Formula & System & Theory & Remark & Result \\
\hline
a-InGaZnO$_{4}$ (6.9 OH/nm²) & reaction OH* + aniline → NHPh* + H2O (surface group's replacement), 1.16 nm² supercell & RPBE//r²SCAN+rVV10 & not checked against measurements; a higher saddle may lie on the way; one patch of a glass that a learned potential made; other bonds change too; the barrier may be largely the molecule's release from another site; the path ends above the lowest product, and the step's own rise may be far lower & overall barrier (largest rise from any state to a later one, desorption included) 1.10 eV \\
clean (110) surface of RuO$_{2}$ & etch step *Ru + *OH + HCl(g) → *Ru-Cl + H2O(g) (HCl turning OH into H2O; once the site has reacted with 1 HCl), 1.18 nm² surface cell & rev-vdW-DF2//r²SCAN+rVV10 & not checked against measurements; a better way to the gas may need less; its electronic state is in doubt; no saddle was found; r2SCAN+rVV10's magnetism here may be an artefact & overall barrier (largest rise from any state to a later one, desorption included) 2.23 eV \\
outward oxygen transport at the MoSi$_{2}$(112) surface (tetragonal phase, Si termination) & O_sub → O_ads between lowest-energy sites, starting depth ≤ 2.15 Å, weakest-bound of 8 adatoms per cell (9.7 nm⁻²), the rest coadsorbed & BEEF-vdW on rescaled rev-vdW-DF2 geometries & not checked against measurements; the layer reconstructs the surface, and other reconstructions may be lower; a whole plane shifted sideways, so it may depend on the slab's size; metastable, as a structure with a displaced host atom lies over 1 eV lower & overall barrier (without zero-point energy) 0.34 eV \\
m-ZrO$_{2}$($\bar{1}$11) fluorinated to 18.0 F per nm² & ligand transfer F* + AlCl3 → Cl* + AlFCl2, which hands Cl to a top Zr atom (originally bonded to 5 F and 3 O), 1.33 nm² surface cell & r²SCAN+rVV10 & this method missed its lab check on barriers; a higher saddle may lie on the way; a more strongly bound state lies off this path; the starting site has a lower form; the surface is metastable, as it has a lower form & overall barrier (largest rise from any state to a later one, desorption included) 1.67 eV \\
outward diffusive transport of H at the mixed Al–Ru termination of RuAl(110) & H_sub → H_ads between lowest-energy sites, starting depth ≤ 2.15 Å, weakest-bound of 8 adatoms per cell (10.5 nm⁻²), the rest coadsorbed & BEEF-vdW on rescaled rev-vdW-DF2 geometries & not checked against measurements & overall barrier (without zero-point energy) 0.06 eV \\
hydroxylated α-Al$_{2}$O$_{3}$(0001) surface bearing 15.3 bridging OH per nm² & reaction O-AlMeCl* + H2O2 → O-AlCl(OMe)* + H2O (oxidant's insertion; following O-H* + AlMe2Cl → O-AlMeCl* + CH4; the grafted Al is bonded to one O and two OH of the surface), 1.37 nm² supercell & r²SCAN+rVV10 & not checked against measurements & overall barrier (largest rise from any state to a later one, desorption included) 0.64 eV \\
diffusion of subsurface N toward the stepped Mo(321) surface & weakest-bound of 6 N adatoms per supercell (10.8 atoms/nm²), from its preferred site 2.15 to 4.3 Å below the surface to its preferred subsurface site in the top 2.15 Å, others still adsorbed & rev-vdW-DF2 & not checked against measurements; a whole plane shifted sideways, so it may depend on the slab's size & overall barrier (without zero-point energy) 1.31 eV; zero-point correction to the barrier -0.02 eV; rate prefactor (300 °C) 7.4e+12 s⁻¹ \\
outward diffusive transport of N at the mixed Si–Ti termination of TiSi(210) & axes b < c < a, 1.0 N atoms/nm², from its most stable site up to 2.15 Å deep to that on the surface & r²SCAN+rVV10 on rescaled rev-vdW-DF2 geometries & not checked against measurements; a lower route may have been missed & overall barrier (without zero-point energy) 0.78 eV \\
H-passivated 4H-SiC(000$\bar{1}$) surface with bilayer steps & reaction H(g) + H* → H2(g) (abstraction by a radical) at a surface Si atom at a step's edge, 2.62 nm² surface cell & HSE06-D3(BJ)//r²SCAN+rVV10 & r2SCAN+rVV10 missed its lab check on barriers; no saddle was found & overall barrier (largest rise from any state to a later one, desorption included) 0.09 eV \\
F-terminated β-Ga$_{2}$O$_{3}$(010) (11.6 F/nm²) & ligand transfer F* + SiCl2(CH3)2 → Cl* + SiFCl(CH3)2, which hands Cl to a top Ga atom (originally bonded to 3 F and 2 O), 1.37 nm² surface cell & r²SCAN+rVV10 & this method missed its lab check on barriers; a more strongly bound state lies off this path; the ligand ends on another atom; the surface is metastable, as it has a lower form & overall barrier (largest rise from any state to a later one, desorption included) 0.42 eV \\
SnF4(001) & ligand transfer F* + BCl3 → Cl* + BFCl2, which hands Cl to a top Sn atom (originally bonded to 6 F; already with 1 Cl in place of as many F), 1.65 nm² cell & rev-vdW-DF2//r²SCAN+rVV10 & r2SCAN+rVV10 missed its lab check on barriers; the product has a lower form & overall barrier (largest rise from any state to a later one, desorption included) 0.80 eV \\
inward diffusive transport of O at the mixed Ni–Si termination of NiSi(010) & axis convention b < a < c, the least-bound O of an adlayer with θ(O) = 5.2 nm⁻² (3 per cell), other O atoms remaining on the surface, hop from the preferred adsorption site to the preferred site 0–2.15 Å deep & BEEF-vdW on rescaled rev-vdW-DF2 geometries & not checked against measurements; a lower route may have been missed & overall barrier (without zero-point energy) 2.23 eV \\